Q: What does r²SCAN give for Hf₂O₆SrZn (space group P-1)?
A: The average volume per atom is 13.6 Å^3/atom.

Task: estimate the r²SCAN result for NiPRu (space group P-62m) (remark: the magnetic order is undecided).
Answer: maximum local magnetic moment 0.33 μ_B, net magnetization 0.00 T, abs((N_↑ − N_↓)/(N_↑ + N_↓)) at EF 0.00 % and energy advantage of parallel spin alignment over the best alternative arrangement -2 meV per magnetic atom

Task: estimate the r²SCAN result for AgScSi (space group F-43m).
Answer: average volume per atom 19.9 Å^3/atom

Q: What does DD-RSH-CAM with spin-orbit coupling give for O₃ScY (space group Pnma)?
A: The calculated bandgap energy is 7.73 eV.
When O3ScY (amorphous) is measured, the band gap is 6.0 eV (film).